First-principles data

r²SCAN run on TmBaF5 [C2/c] finished: first-neighbor distance r(Tm–F) = 2.19 angstrom, first-neighbor distance r(Ba–F) = 2.66 angstrom
r²SCAN run on AgOsLu2 [Fm-3m] finished: first-neighbor distance r(Lu–Ag) = 2.95 angstrom, first-neighbor distance r(Lu–Os) = 2.95 angstrom
r²SCAN+U run on MnInO3 [P63cm] finished: first-neighbor distance r(Mn–O) = 1.89 angstrom, first-neighbor distance r(In–O) = 2.20 angstrom
r²SCAN run on TaPu2Na3N6 [C2/m] finished: first-neighbor distance r(Ta–N) = 2.10 angstrom, first-neighbor distance r(Pu–N) = 2.17 angstrom, first-neighbor distance r(Na–N) = 2.54 angstrom
r²SCAN+U+rVV10 run on HfMnBr6 [P-31c] finished: first-neighbor distance r(Hf–Br) = 2.61 angstrom, first-neighbor distance r(Mn–Br) = 2.68 angstrom
r²SCAN+rVV10 run on C17H11Cl2N3Zn [P-1] finished: first-neighbor distance r(C–H) = 1.08 angstrom, first-neighbor distance r(C–N) = 1.32 angstrom, minimum C–C interatomic distance = 1.36 angstrom, first-neighbor distance r(Zn–N) = 2.03 angstrom, first-neighbor distance r(Zn–Cl) = 2.20 angstrom
r²SCAN run on SrAu2In3 [C2/m] finished: first-neighbor distance r(Au–In) = 2.71 angstrom, first-neighbor distance r(Sr–Au) = 3.37 angstrom
r²SCAN run on ZrScP2 [P4/mmm] finished: first-neighbor distance r(Sc–P) = 2.64 angstrom, first-neighbor distance r(Zr–P) = 2.64 angstrom